Computed values

| Crystal | Symmetry | Case | Functional | Result |
|---|---|---|---|---|
| BaIr2O6 | P-31m | - | r²SCAN | lattice constant a 5.317 Å; lattice constant c 5.542 Å; crystallographic density Dx 7.559 g/cm³; average nearest-neighbour interatomic distance 2.036 Å; avg. distance from Ir to its 6 NNs 1.953 Å |
| GaAl2As3 | I-4m2 | -1% uniaxial strain along [001] | r²SCAN | lattice constant a 4.027 Å; lattice constant c 16.84 Å; crystallographic density Dx 4.239 g/cm³; average nearest-neighbour interatomic distance 2.452 Å; shortest bond length from Ga to its first coordination sphere 2.457 Å; maximum distance from Ga to its first-shell neighbors 2.457 Å |
| AuCsF6Rb | #8 | +2% biaxial strain parallel to (010) | r²SCAN | lattice constant a 11.16 Å; unit cell dimension b 5.954 Å; crystallographic density Dx 5.273 g/cm³; average nearest-neighbour interatomic distance 2.228 Å; out-of-plane strain ε⊥ for the (010) orientation -1.311 % |
| CsH4N2Rb | #6 | -3% biaxial strain parallel to (001) | r²SCAN | lattice constant a 4.850 Å; unit cell dimension b 3.975 Å; lattice constant c 6.674 Å; crystallographic density Dx 3.259 g/cm³; average nearest-neighbour interatomic distance 1.502 Å; shortest bond length from H to its first coordination sphere 1.024 Å |
| C2INO | P-1 | - | HSE06+D3 | lattice constant a 4.400 Å; unit cell dimension b 7.177 Å; lattice constant c 7.990 Å; crystallographic density Dx 2.615 g/cm³; average nearest-neighbour interatomic distance 1.360 Å; shortest bond length from C to its first coordination sphere 1.154 Å |
| BrCl2I3Sc2 | #1 | - | r2SCAN+D3(BJ) | lattice constant a 6.702 Å; unit cell dimension b 6.855 Å; lattice constant c 7.083 Å; crystallographic density Dx 3.757 g/cm³; average nearest-neighbour interatomic distance 2.658 Å |
| B2MgS3Se | #8 | +1.5% biaxial strain parallel to (100) | HSE06 | lattice constant a 9.809 Å; unit cell dimension b 5.343 Å; lattice constant c 6.962 Å; crystallographic density Dx 2.800 g/cm³; average nearest-neighbour interatomic distance 2.037 Å; shortest bond length from Mg to its first coordination sphere 2.543 Å |
| K2BaSrI6 | R3 | -0.5% biaxial strain in the (0001) plane | r²SCAN | lattice constant a 8.707 Å; lattice constant c 23.06 Å; crystallographic density Dx 3.503 g/cm³; average nearest-neighbour interatomic distance 3.350 Å; shortest bond length from Ba to its first coordination sphere 3.422 Å; maximum distance from Ba to its first-shell neighbors 3.480 Å |
| GaAl3P2Bi2 | R3m | -0.75% biaxial strain in the (0001) plane | r²SCAN | lattice constant a 4.147 Å; lattice constant c 41.31 Å; crystallographic density Dx 5.106 g/cm³; average nearest-neighbour interatomic distance 2.486 Å; shortest bond length from Ga to its first coordination sphere 2.484 Å; maximum distance from Ga to its first-shell neighbors 2.732 Å |
| BaCu2GaS4 | #121 | - | r²SCAN | lattice constant a 6.406 Å; lattice constant c 8.226 Å; crystallographic density Dx 4.549 g/cm³; average nearest-neighbour interatomic distance 2.410 Å |
| GaInSTe | #6 | -2% biaxial strain parallel to (001) | PBEsol | lattice constant a 4.705 Å; unit cell dimension b 3.972 Å; lattice constant c 10.71 Å; crystallographic density Dx 5.713 g/cm³; average nearest-neighbour interatomic distance 2.537 Å; shortest bond length from S to its first coordination sphere 2.339 Å |
| Fe2PdPt | #123 | +0.8% biaxial strain parallel to (001) | r²SCAN | lattice constant a 3.887 Å; lattice constant c 3.680 Å; crystallographic density Dx 12.34 g/cm³; average nearest-neighbour interatomic distance 2.677 Å; shortest bond length from Fe to its first coordination sphere 2.677 Å; maximum distance from Fe to its first-shell neighbors 2.749 Å |